DFT results

When 2H-WSe2 (P63/mmc) (+1.12% shear strain between [11-20] and [1-100]) is calculated with GFN1-xTB (tight binding) (remark: doubtful), the conduction-band effective mass is 0.57 m_e.